[r2SCAN] IrFe₇ (101) (P4/mmm), terminated by 2 Fe, with 2 Fe and FeIr beneath and, on the other side, terminated by 2 Fe, with FeIr beneath: averaged surface energy E_surf = 2.68 J m-2, mean tensile surface stress averaged over in-plane directions = 0.1 N/m
[r2SCAN] RhPrGe₃ (001) (I4mm), Pr-terminated, with Ge beneath and, on the other side, Rh-terminated, with 2 Ge beneath: averaged surface energy E_surf = 1.43 J m-2, mean tensile surface stress averaged over in-plane directions = 0.4 N/m
[r²SCAN+rVV10] CdMg₂SeS₂ (100) (Cmc2₁), CdSe-terminated, with MgS beneath and, on the other side, MgS-terminated, with MgS beneath: averaged surface energy E_surf = 0.58 J m-2, energy of occupied surface states above the valence band maximum = 0.23 eV, mean tensile surface stress averaged over in-plane directions = 0.3 N/m
[r2SCAN] TiCr₂S₄ (001) (C2/m), Cr-terminated, with S beneath and, on the other side, S-terminated, with Ti beneath: averaged surface energy E_surf = 1.00 J m-2, mean tensile surface stress averaged over in-plane directions = 0.7 N/m
[r2SCAN] Cr₄NiCuSe₈ (111) (F4̄3m), Cu-terminated, with 4 Se beneath and, on the other side, Cr-terminated, with Ni beneath: averaged surface energy E_surf = 0.85 J m-2, mean tensile surface stress averaged over in-plane directions = -0.1 N/m
[r²SCAN+rVV10] Sr₂As (001) (I4/mmm), terminated by a half-occupied layer of Sr, with As beneath: averaged surface energy E_surf = 0.64 J m-2, mean tensile surface stress averaged over in-plane directions = 1.2 N/m
[r2SCAN] CdBeGe₂P₄ (001) (I4̄), terminated by a half-occupied layer of CdGe, with 2 P beneath: averaged surface energy E_surf = 1.02 J m-2, offset of the empty surface band minimum below the bulk CBM = 0.66 eV, mean tensile surface stress averaged over in-plane directions = 1.9 N/m
[r2SCAN] 9R-barium ruthenate (0001), terminated by 3 O, with Ba beneath and, on the other side, Ru-terminated, with BaO₃ beneath: averaged surface energy E_surf = 1.13 J m-2, mean tensile surface stress averaged over in-plane directions = -1.6 N/m
[r2SCAN] WC-type molybdenum mononitride (101̄0) (P6̄m2), Mo-terminated, with N beneath and, on the other side, N-terminated, with Mo beneath: averaged surface energy E_surf = 1.72 J m-2, mean tensile surface stress averaged over in-plane directions = 4.2 N/m
[r2SCAN] Co₃TbB₂ (112̄0) (P6/mmm), terminated by 2 Co, with TbCoB₂ beneath and, on the other side, TbCoB₂-terminated, with 2 Co beneath: averaged surface energy E_surf = 2.84 J m-2, mean tensile surface stress averaged over in-plane directions = -1.8 N/m
[r2SCAN] Mn₃GeC (111) (Pm3̄m), C-terminated, with Mn₃Ge beneath and, on the other side, Mn₃Ge-terminated, with C beneath: averaged surface energy E_surf = 1.67 J m-2, mean tensile surface stress averaged over in-plane directions = 1.8 N/m
[r2SCAN] Mg2TiO4 (P4122), (100) surface, ending in 2 O over 2 Ti and, on the other side, ending in Mg3TiO4 over 2 O and 2 Mg: averaged surface energy E_surf = 1.81 J m-2, energy of occupied surface states above the valence band maximum = 1.22 eV, mean tensile surface stress averaged over in-plane directions = -1.2 N/m
[r²SCAN+rVV10] C2H6CdO6 (P21/c), (100) surface, ending in H over O and H and, on the other side, ending in HO2 over C: averaged surface energy E_surf = 0.33 J m-2, energy of occupied surface states above the valence band maximum = 0.34 eV, offset of the empty surface band minimum below the bulk CBM = 0.23 eV, mean tensile surface stress averaged over in-plane directions = 0.1 N/m
[r2SCAN] V₇S₈ (2̄21) (P1̄), terminated by V₂S₂ (out of V₇S₈), with V₇S₈ beneath and, on the other side, terminated by V₅S₆ (out of V₇S₈), with V₇S₈ beneath: averaged surface energy E_surf = 1.34 J m-2, mean tensile surface stress averaged over in-plane directions = 0.1 N/m
[r2SCAN] Ca2MgRh4Ge3 (P-4m2), (101) surface, ending in 2 Ca over RhGe and, on the other side, ending in MgRh over RhGe: averaged surface energy E_surf = 1.30 J m-2, mean tensile surface stress averaged over in-plane directions = 1.1 N/m
[r2SCAN] Ti₃O (101̄0) (P312), Ti₆O₂-terminated, with Ti₆O₃ beneath and, on the other side, Ti₆O-terminated, with Ti₆O₃ beneath: averaged surface energy E_surf = 2.31 J m-2, mean tensile surface stress averaged over in-plane directions = 2.2 N/m
[r2SCAN] magnesium heptaboride (110) (Imma), terminated by a half-occupied layer of B, with B, 3 B, B, Mg, B, 3 B, B, 2 B, Mg, 2 B, B, 3 B, B, Mg, B, 3 B, B, 2 B and Mg beneath and, on the other side, terminated by a half-occupied layer of B, with Mg, 2 B, B, 3 B, B, Mg, B, 3 B, B, 2 B, Mg, 2 B and B beneath: averaged surface energy E_surf = 2.85 J m-2, mean tensile surface stress averaged over in-plane directions = 0.5 N/m
[r2SCAN] Cr₃Ta₃C (100) (Fd3̄m), Cr₂C₂-terminated, with 2 Cr beneath and, on the other side, terminated by 2 Cr, with Ta beneath: averaged surface energy E_surf = 3.73 J m-2, mean tensile surface stress averaged over in-plane directions = 0.5 N/m
[r2SCAN] FeBi₄S₇ (001) (C2/m), S-terminated, with Bi beneath: averaged surface energy E_surf = 0.19 J m-2, mean tensile surface stress averaged over in-plane directions = -0.2 N/m
[r²SCAN+rVV10] SnBeAg₂Te₄ (110) (I4̄2m), BeSnTe₂-terminated, with Te beneath and, on the other side, Te-terminated, with 2 Ag beneath: averaged surface energy E_surf = 0.43 J m-2, mean tensile surface stress averaged over in-plane directions = 0.7 N/m
[r2SCAN] Cd3ZnO4 (Pmn21), (100) surface, ending in CdZnO2 over O and, on the other side, ending in O over 2 Cd: averaged surface energy E_surf = 0.98 J m-2, mean tensile surface stress averaged over in-plane directions = -0.4 N/m
[r2SCAN] CuErGe (101̄2) (P6₃mc), Cu-terminated, with Ge and 2 Er beneath and, on the other side, Ge-terminated, with Cu and 2 Er beneath: averaged surface energy E_surf = 1.40 J m-2, mean tensile surface stress averaged over in-plane directions = 0.9 N/m
[r2SCAN] Ir₃RhNb₄ (010) (Pmmm), Nb₂Ir₂-terminated, with Nb₂RhIr beneath and, on the other side, Nb₂RhIr-terminated, with Nb₂Ir₂ beneath: averaged surface energy E_surf = 2.83 J m-2, mean tensile surface stress averaged over in-plane directions = 4.0 N/m
[r2SCAN] brownmillerite-type GaMnCa₂O₅ (110) (Ima2), terminated by a half-occupied layer of Mn, with CaO beneath: averaged surface energy E_surf = 1.27 J m-2, mean tensile surface stress averaged over in-plane directions = 1.0 N/m